CoMg2Y (No. 2) by r2SCAN meta-GGA → Y-site V_zz -6.58 ×10²¹ V/m², EFG asymmetry (Y) 0.50, Co-site V_zz -2.83 ×10²¹ V/m², EFG asymmetry (Co) 0.03, Co quadrupolar coupling constant C_Q (absolute value) 28.7 MHz, highest-frequency Co NQR line 6.16 MHz
Pt3SbSn2 (No. 63) by r2SCAN meta-GGA → unscreened plasma energy of the conduction electrons 5.68 eV, minimum unscreened plasma energy over polarizations 5.23 eV, lowest plasmon energy ħω_pl 15.67 eV, negative of the ratio of the real to the imaginary part of the permittivity at 633 nm 0.49, total solar absorptance of an opaque surface 33 %, light transmittance τ_v of a 10 nm layer 28 %